Formula & Case & Theory & Remark & Shortest nonbonded Cl···Ga distance between adsorbate Cl and surface Ga [Å] & Largest Δr(Si–Cl) upon adsorption [Å] \\
\hline
SiCl4 adsorbed on bare GaAs(110) & coverage 0.74 per nm², intact & r2SCAN+rVV10 & at best metastable, as a reacted form is lower in r2SCAN+rVV10 & 3.12 & 0.015 \\